Compound	Symmetry	Case	Method	Average DOS within approximately ±0.2 eV of the Fermi level [states/eV per atom]
Sc5Ag4In	P4/mmm	+1.5% biaxial strain in the (001) plane	WC	0.905